Task: estimate the PBEsol ΔSCF on r2SCAN+rVV10 geometries result for a surface Ru atom (bonded to 9 Ru, and to C and Zr of the adsorbate; 0.2 Å above the adsorbate-free surface's top heavy atom) beside intact adsorbed ZrCp(NMe2)3 on clean (0001) surface of ruthenium (0.99 nm⁻² coverage) (remark: its lab check passed, but had no case like this; partly dissociated, with a bond stretched by over 18%).
Answer: Ru 3d5/2 binding energy (referenced to the Fermi level, calibrated to one measured line) 279.71 eV and Ru 3d5/2 core-level shift with respect to the substrate line -0.29 eV

Q: What does HSE06 ΔSCF on r2SCAN+rVV10 geometries give for a Ru atom (in a molecule with no bond to the surface; bonded to 10 C) of intact adsorbed Ru(EtCp)2 on hydroxylated monoclinic HfO2(-111), with 2.3 terminal OH and 2.3 bridging OH per nm² (coverage 0.76 per nm²) (remark: its lab check passed, but had no case like this; its calibration, in a metal, may not carry over; less sure for a transition metal in a compound)?
A: The Ru 3d5/2 binding energy (referenced to the vacuum level of the adsorbate-free surface, calibrated to one measured line) is 285.20 eV.